Computed values

At the LAK on r2SCAN geometries level, an H atom (neighbours Zn at 1.97 Å (which has 4 O); nearest O at 2.06 and 2.45 Å) with the most spin in its sphere at interstitial H (charge 0; as H on metal; nearest metals Zn at 2.0 Å, Ga at 2.5 Å, Zn at 2.6 Å, Ga at 2.8 Å and Ga at 3.2 Å) in amorphous InGaZnO4 (remark: a learned potential made the glass; the structure isn't a minimum in HSE06; this form is never the stable one in HSE06) shows a N_s↑ − N_s↓ in the atom's PAW sphere of 0.295 electrons.
According to LAK on r2SCAN geometries, an O atom (neighbours Ga at 1.90 Å (which has 4 O), Zn at 2.04 Å (3 O), In at 2.17 Å (6 O), In at 2.49 Å (6 O); 3.14 Å from the defect) at an O vacancy (charge +1; the missing O was bonded to 1 In, 1 Ga and 2 Zn; nearest metals Zn at 2.1 Å, Zn at 2.1 Å, In at 2.5 Å, Ga at 2.9 Å and Ga at 3.2 Å) in amorphous indium gallium zinc oxide with an atomic ratio of In:Ga:Zn = 3:1:2 (remark: a learned potential made the glass; it may ionize in a larger cell; this form is never the stable one in HSE06) has a N_s↑ − N_s↓ in the atom's PAW sphere of 0.007 electrons and a p-orbital spin population in the atom's PAW sphere of 0.032 electrons.
At the LAK on r2SCAN geometries level, an In atom (neighbours O at 2.10, 2.17, 2.23, 2.25, 2.33 and 2.33 Å; nearest metal Zn at 3.27 Å; 5.01 Å from the defect) at an O vacancy (charge +1; the missing O was bonded to 2 Ga and 1 Zn; nearest metals Ga at 1.7 Å, Ga at 1.7 Å, Zn at 2.6 Å, Ga at 3.3 Å and Zn at 3.5 Å) in amorphous indium gallium zinc oxide with an atomic ratio of In:Ga:Zn = 1:3:2 (remark: a learned potential made the glass; this form is never the stable one in HSE06) shows a N_s↑ − N_s↓ in the atom's PAW sphere of 0.003 electrons, a p-orbital spin population in the atom's PAW sphere of 0.002 electrons and a d-orbital spin population in the atom's PAW sphere of 0.001 electrons.
According to HSE06 on r2SCAN geometries, an O atom (neighbours Ga at 1.82 Å (which has 3 O), Ga at 1.86 Å (4 O), Zn at 2.00 Å (4 O); 2.88 Å from the defect) at an O vacancy holding one H (charge 0; as H on metal; the missing O was bonded to 1 Ga and 2 Zn; nearest metals Zn at 1.5 Å, Zn at 2.1 Å, Ga at 2.7 Å, Ga at 3.0 Å and Ga at 3.4 Å) in non-crystalline Ga-Zn oxide of metal composition Ga:Zn = 1:1 (remark: a learned potential made the glass; this form is never the stable one in HSE06) has a N_s↑ − N_s↓ in the atom's PAW sphere of 0.006 electrons and a p-orbital spin population in the atom's PAW sphere of 0.077 electrons.
At the LAK on r2SCAN geometries level, an In atom (neighbours O at 2.09, 2.10, 2.12, 2.18 and 2.36 Å; nearest metal Ga at 2.89 Å; 5.04 Å from the defect) at an O vacancy (charge +1; the missing O was bonded to 2 In and 1 Ga; nearest metals Ga at 1.9 Å, In at 2.0 Å, In at 2.7 Å, In at 3.3 Å and In at 3.5 Å) in amorphous In-Ga oxide (In:Ga = 2:1) (remark: a learned potential made the glass; it may ionize in a larger cell; this form is never the stable one in HSE06) shows a N_s↑ − N_s↓ in the atom's PAW sphere of 0.006 electrons, a p-orbital spin population in the atom's PAW sphere of 0.003 electrons and a d-orbital spin population in the atom's PAW sphere of 0.001 electrons.
According to HSE06 on r2SCAN geometries, an O atom (neighbours Ga at 1.86 Å (which has 4 O), In at 2.12 Å (5 O), In at 2.13 Å (5 O); 2.89 Å from the defect) at an O vacancy (charge +1; the missing O was bonded to 2 In and 2 Zn; nearest metals Zn at 1.8 Å, In at 2.2 Å, In at 2.5 Å, Zn at 2.6 Å and Ga at 3.3 Å) in amorphous In-Ga-Zn oxide (In:Ga:Zn = 1:1:2) (remark: a learned potential made the glass; this form is never the stable one in HSE06) has a N_s↑ − N_s↓ in the atom's PAW sphere of 0.010 electrons and a p-orbital spin population in the atom's PAW sphere of 0.064 electrons.
At the HSE06 on r2SCAN geometries level, an In atom (neighbours O at 2.13, 2.13, 2.14, 2.23, 2.24 and 2.35 Å; nearest metal Zn at 2.98 Å; 3.66 Å from the defect) at interstitial H (charge 0; as H on metal; nearest metals Zn at 1.7 Å, Zn at 1.8 Å, In at 2.8 Å, Zn at 2.9 Å and Zn at 3.3 Å) in non-crystalline In-Zn oxide of metal composition In:Zn = 1:2 (remark: a learned potential made the glass; the structure isn't a minimum in HSE06; this form is never the stable one in HSE06) shows a N_s↑ − N_s↓ in the atom's PAW sphere of -0.003 electrons, a p-orbital spin population in the atom's PAW sphere of -0.002 electrons and a d-orbital spin population in the atom's PAW sphere of 0.001 electrons.
According to r2SCAN meta-GGA, a Ga atom (neighbours O at 1.82, 1.89 and 1.92 Å; nearest metal Ga at 3.10 Å; 1.92 Å from the defect) with the most spin in its sphere at an O vacancy (charge +1; the missing O was bonded to 3 Ga; nearest metals Ga at 1.9 Å, Ga at 2.0 Å, Ga at 2.2 Å, Ga at 3.1 Å and Ga at 3.3 Å) in amorphous-phase Ga2O3 (remark: a learned potential made the glass; this form is never the stable one in HSE06) has a N_s↑ − N_s↓ in the atom's PAW sphere of 0.137 electrons, a p-orbital spin population in the atom's PAW sphere of 0.112 electrons and a d-orbital spin population in the atom's PAW sphere of 0.006 electrons.